Computed values

Ba₃CoO₅ (space group P4/ncc, #130), point defect V_{O} (q = 0) / r²SCAN+rVV10 / change in net magnetic moment per vacancy 0.01 μ_B
NiPSe (space group Pbcn, #60) / r²SCAN+rVV10 / compression modulus 69 GPa
Ca5Sn2 (space group Cccm), (111) surface / r²SCAN (remark: perhaps lowered by a distortion) / specific surface energy 0.65 J/m^2
MgTi₂N₃ (space group P6₃/mcm, #193) / r²SCAN / modulus of rigidity (G) 150 GPa / Young's modulus (Y) 372 GPa
double perovskite Ca₂InTaO₆, (112) slab / r²SCAN / specific surface energy 1.38 J/m^2
BaSnTeIF (space group P4/nmm) / optB86b-vdW / average volume per atom 31.6 Å³ per atom
MgPt₃ZnB (space group P2₁3, #198) / r²SCAN / density ρ 13.87 g/cm³ / E_hull (compound itself excluded from the hull) 67 meV atom⁻¹ / E_coh 4.97 eV atom⁻¹ / total density of states (TDOS) at EF 0.20 per eV per atom
Rb₂Mg₅B₄N₈ (space group C2/c, #15) / HSE / computed direct gap Eg^dir 3.78 eV
TiP₂O₇ (titanium pyrophosphate) (space group P6₃/m, #176), (101̄0) slab / G0W0 from r²SCAN, with the vacuum from r²SCAN (remark: the crystal distorts in a learned potential) / G0W0 ionization potential 12.39 eV / electron affinity from one-shot GW 6.49 eV
Na₁₄Tl (space group P4₂/mnm, #136), (211) slab / r²SCAN / electron work function 2.52 eV
BiHf₃Si₃BO₁₆ (space group P4̄m2, #115) / HSE / computed energy gap 2.08 eV
Ti₃Re₄Si (space group Im3̄m, #229) / r²SCAN / net magnetic moment μ 0.00 μ_B/atom
ZrTi₃N₄ (space group Pm3̄m, #221), (100) slab / r²SCAN / specific surface energy 1.45 J/m^2
Rb3Rh9In3Sn8 (space group P-6m2) / r²SCAN+rVV10 / enthalpy of formation -0.40 eV atom⁻¹
AgPH₂S (space group P4̄, #81) / r²SCANh / enthalpy of formation -0.08 eV atom⁻¹
BaBi2O6 (space group P63/mcm) / HSE / net magnetic moment μ 0.00 μ_B/atom